## gaseous RuO3F⁻, triplet, anion of: fluorotrioxoruthenium
ωB97M-V//ωB97X-D3(BJ) results
remark: the singlet is spin-contaminated, so the true gap is probably about twice this
singlet–triplet electronic energy gap (E$_{S}$ − E$_{T}$): 0.24 eV

## amorphous In-Ga-Zn oxide (In:Ga:Zn = 2:2:1), O atom (bonded to 1 In and 2 Ga; 3.40 Å from the defect) at interstitial H (charge -1; as H on metal; nearest metals Ga at 1.7 Å, Zn at 1.8 Å, Zn at 2.7 Å, Ga at 3.0 Å and Ga at 3.1 Å)
LAK on r2SCAN geometries results
remark: such values missed their lab check; a learned potential made the glass; usually not the lowest form at this charge
¹⁷O QCC (C_Q): -5.42 MHz